Simulation summary

According to r2SCAN meta-GGA, a F interstitial in Al3Sc (space group Pm-3m, cubic) has a relaxation volume (216-site supercell) of 13.7 Å³, a distance from the defect atom to the nearest Al atom of 1.94 Å and a Bader charge of the F defect atom of -1.12 e. At the r2SCAN meta-GGA level, substitutional Mn at the Al site of the Σ5 (310)[001] symmetric tilt grain boundary in CsCl-type NiAl (solute coverage of one atom per 0.78 nm²) (remark: not checked against measurements; the host has moments that may be an artifact) shows a Rice-Wang change in the work of separation per solute atom (negative if embrittling) (solute left where the cleavage finds it) of 0.02 eV, a change in the work of separation per area (solute left where the cleavage finds it) of 0.00 J/m² and a free-surface segregation energy from a substitutional site in bulk NiAl (negative if bound) (solute left where the cleavage finds it) of -0.12 eV. According to PBEsol ΔSCF on r2SCAN+rVV10 geometries, a Hf atom (bonded to 4 N, and to 2 Si of the surface) of intact adsorbed Hf(NMe2)4 on clean C54-TiSi2(001) (areal coverage of 0.64 per square nanometer) (remark: not checked against measurements; the thin slab distorts; the surface is metastable, as it has a lower form; less sure for a transition metal in a compound) has a core-level Hf 4f7/2 binding-energy shift (relative to Hf bonded to 4 N in gaseous Hf(NMe2)4, after adding the adsorbate-free surface's work function) of -0.89 eV. At the HSE06 on r2SCAN geometries level, a Ga atom (bonded to 4 O; 2.42 Å from the defect) at interstitial H (charge +1; as a hydroxyl; nearest metals Zn at 2.3 Å, Ga at 2.4 Å, Zn at 2.8 Å, In at 3.0 Å and Ga at 3.1 Å) in amorphous InGaZnO4 (remark: such values missed their lab check; a learned potential made the glass; the structure isn't a minimum in HSE06; includes a lasting rearrangement of the glass) shows a quadrupole coupling C_Q of ⁷¹Ga of -2.3 MHz.